Simulation summary

| Compound | Symmetry | Case | Method | Remark | Result |
|---|---|---|---|---|---|
| hexagonal ruthenium | #194 | foreign Si atom on the (0001) crystal face, type-B close-packed step (triangular microfacet) of the unreconstructed (01-19) vicinal face, alternating A and B steps at a mean spacing of 10.5 Å, Si coverage of one per 8.1 Å of step | r²SCAN+rVV10 on rescaled PBEsol geometries | not checked against measurements | energetic preference for the best step site over the best terrace site (positive for accumulation at steps) 0.35 eV; shift in step-edge energy per unit length for terrace-to-step transfer of silicon -43 meV/Å; dilute-limit Boltzmann estimate of log10(best step site occupancy/best terrace site occupancy) at 25 °C 5.9; dilute-limit Boltzmann estimate of log10(best step site occupancy/best terrace site occupancy) at 200 °C 3.7; dilute-limit Boltzmann estimate of log10(best step site occupancy/best terrace site occupancy) at 400 °C 2.6 |
| cubic copper | #225 | Cl adatom on the (111) surface, chlorine coverage of one atom per 7.6 Å of step, on unreconstructed vicinal (332) with terraces of width 11.7 Å and close-packed B steps exposing triangular microfacets | r²SCAN+rVV10 on rescaled PBEsol geometries | not checked against measurements | energetic preference for the best step site over the best terrace site (positive for accumulation at steps) 0.27 eV; shift in step-edge energy per unit length for terrace-to-step transfer of chlorine -36 meV/Å; dilute-limit Boltzmann estimate of log10(best step site occupancy/best terrace site occupancy) at 25 °C 4.6; dilute-limit Boltzmann estimate of log10(best step site occupancy/best terrace site occupancy) at 200 °C 2.9; dilute-limit Boltzmann estimate of log10(best step site occupancy/best terrace site occupancy) at 400 °C 2.1 |
| cubic platinum | #225 | foreign Ag atom on the (111) crystal face, silver coverage of one atom per 8.3 Å of step, on unreconstructed vicinal (332) with terraces of width 12.8 Å and close-packed B steps exposing triangular microfacets | RPBE on rescaled PBEsol geometries | not checked against measurements | energetic preference for the best step site over the best terrace site (positive for accumulation at steps) 0.29 eV; shift in step-edge energy per unit length for terrace-to-step transfer of silver -34 meV/Å; dilute-limit Boltzmann estimate of log10(best step site occupancy/best terrace site occupancy) at 25 °C 4.9; dilute-limit Boltzmann estimate of log10(best step site occupancy/best terrace site occupancy) at 200 °C 3.1; dilute-limit Boltzmann estimate of log10(best step site occupancy/best terrace site occupancy) at 400 °C 2.2 |
| Pd | Fm-3m | solute In on the (111) surface, unreconstructed, with the A step (close-packed, with a square microfacet), on the vicinal (557) surface with terraces 13.4 Å wide, one In per 8.2 Å of step | RPBE on rescaled PBEsol geometries | not checked against measurements; the binding is too near zero to tell its sign | energetic preference for the best step site over the best terrace site (positive for accumulation at steps) -0.04 eV; shift in step-edge energy per unit length for terrace-to-step transfer of indium 5 meV/Å; dilute-limit Boltzmann estimate of log10(best step site occupancy/best terrace site occupancy) at 25 °C -0.7; dilute-limit Boltzmann estimate of log10(best step site occupancy/best terrace site occupancy) at 200 °C -0.4; dilute-limit Boltzmann estimate of log10(best step site occupancy/best terrace site occupancy) at 400 °C -0.3 |
| cubic nickel | #225 | foreign Au atom on the (111) crystal face, gold coverage of one atom per 7.3 Å of step, on unreconstructed vicinal (332) with terraces of width 11.3 Å and close-packed B steps exposing triangular microfacets | RPBE on rescaled PBEsol geometries | not checked against measurements | energetic preference for the best step site over the best terrace site (positive for accumulation at steps) 0.24 eV; shift in step-edge energy per unit length for terrace-to-step transfer of gold -32 meV/Å; dilute-limit Boltzmann estimate of log10(best step site occupancy/best terrace site occupancy) at 25 °C 4.1; dilute-limit Boltzmann estimate of log10(best step site occupancy/best terrace site occupancy) at 200 °C 2.6; dilute-limit Boltzmann estimate of log10(best step site occupancy/best terrace site occupancy) at 400 °C 1.8 |